Calculations on PtTe [P63/mmc] (compare: structure) with RPBE against the same structure relaxed again yield an energy in RPBE above the lower structure in its try's report of 150 meV per atom.